DFT results

ordered Mg0.75Hg0.25S0.75Se0.25 in Cm, No. 8
functional: PBEsol
bulk modulus: 55 GPa

GaAl2N3 in P3m1, +2% biaxial strain in the (0001) plane, other dimensions held
functional: MS-PBEl
energy relative to the unstrained cell: 11.41 meV/atom
mean in-plane stress, positive in tension: 8.707 GPa

ZrRu3B in Pm-3m, No. 221
functional: SevenNet-0 (machine-learned potential)
shear modulus (Hill average): 75.61 GPa
Young's modulus (Hill average): 205.1 GPa
elastic constant C11: 419.2 GPa
elastic constant C12: 147.8 GPa
elastic constant C44: 50.03 GPa
Poisson's ratio (Hill average): 0.356

ordered In0.2Al0.8As0.2Sb0.8 in R3m, No. 160, -1.5% uniaxial strain along [11-20]
functional: r2SCAN
energy relative to the unstrained cell: 1.727 meV/atom
uniaxial stress, positive in tension: -1.275 GPa